First-principles data

With DFT-LDA, we obtain for tetragonal Hf2MgN3I(1 1 0) (P4/mmm, tetragonal) (11.2 Å film) a D(E) averaged from about 0.2 eV below to about 0.2 eV above E_F of 0.308 states/eV per atom.
With PW91, we obtain for the point defect Ti_{In} in trigonal ordered In0.25Al0.75N (P3m1, trigonal) (1 in 4) (remark: doubtful: the moment doesn't fit the electron count, so bands are partly filled on this k-mesh) a net spin magnetization integrated over the cell of 0.575 μB and a highest spin moment of any atom of 0.193 μB.
Calculations on cubic PtZrGe(1 1 0) (F-43m, cubic) (8.7 Å film) with r2SCAN meta-GGA yield a valence band maximum below the vacuum level of 4.0 eV.
With r2SCAN meta-GGA, we obtain for monoclinic Au4ZrLu(1 0 0) (C2/m, monoclinic) (8.9 Å film) (remark: doubtful: it includes the strain energy of another functional's geometry) a specific surface energy of 1.6 J/m2.